Computed values

amorphous ITZO (Sn:Zn:In = 55:30:15) | r²SCAN (remark: a learned potential made the glass) | total dielectric constant (electronic + ionic) 15.788
amorphous germanium-tellurium-selenium (28 at.% Ge, 37 at.% Te and 35 at.% Se) | r²SCAN (remark: a learned potential made the glass) | total dielectric constant (electronic + ionic) 13.675
amorphous As19Si18Sb5Se58 | r²SCAN (remark: a learned potential made the glass) | total dielectric constant (electronic + ionic) 8.163
amorphous Si0.515N0.485:H (34 at.% H, ρ = 2.326 g/cm³) | r²SCAN (remark: a learned potential made the glass) | total dielectric constant (electronic + ionic) 6.340
amorphous arsenic-tellurium-selenium (37 at.% As, 35 at.% Te and 28 at.% Se) | r²SCAN (remark: a learned potential made the glass) | total dielectric constant (electronic + ionic) 19.557
amorphous B45C40N15 at 2.790 g/cm³ | r²SCAN (remark: a learned potential made the glass) | total dielectric constant (electronic + ionic) 11.567
amorphous germanium-antimony-sulfur (9 at.% Ge, 13 at.% Sb and 78 at.% S) | r²SCAN (remark: a learned potential made the glass) | total dielectric constant (electronic + ionic) 8.318
amorphous Hf17.7Ta10.9Y3.5O67.9 | r²SCAN (remark: a learned potential made the glass) | total dielectric constant (electronic + ionic) 19.225
amorphous Ta12.2Hf9.7Ti6.6Zr2.8O68.7 | r²SCAN (remark: a learned potential made the glass) | total dielectric constant (electronic + ionic) 20.645
amorphous Si34.5Sr6.6O25.3N33.6 | r²SCAN (remark: a learned potential made the glass) | total dielectric constant (electronic + ionic) 9.032
amorphous Al15.2Si9.8B6.5P4.7O63.8 | r²SCAN (remark: a learned potential made the glass) | total dielectric constant (electronic + ionic) 4.949
amorphous Sn64W20Al16 oxide | r²SCAN (remark: a learned potential made the glass) | total dielectric constant (electronic + ionic) 12.185